DFT results

CaFeO2 (space group P-421m) was studied in HSE, where its free path beyond which half of the heat is carried at 300 K by the Boltzmann equation in HSE06 equals 27.0 nm and its share of the heat-carrying phonons' scattering that is by four-phonon collisions at 300 K by the Boltzmann equation in HSE06 equals 5.5 %.

Within HSE, RuGd2LiO6 (space group P2_1/c, #14) is found to have a free path beyond which half of the heat is carried at 300 K by the Boltzmann equation in HSE06 of 33.2 nm and a share of the heat-carrying phonons' scattering that is by four-phonon collisions at 300 K by the Boltzmann equation in HSE06 of 8.3 %.

Within HSE, Al3Zr3N (space group Fd-3m, #227) is found to have a free path beyond which half of the heat is carried at 300 K by the Boltzmann equation in HSE06 of 69.3 nm and a share of the heat-carrying phonons' scattering that is by four-phonon collisions at 300 K by the Boltzmann equation in HSE06 of 3.7 %.

GeV2O6 (space group P-1, #2) was studied in HSE, where its free path beyond which half of the heat is carried at 300 K by the Boltzmann equation in HSE06 equals 33.0 nm and its share of the heat-carrying phonons' scattering that is by four-phonon collisions at 300 K by the Boltzmann equation in HSE06 equals 5.1 %.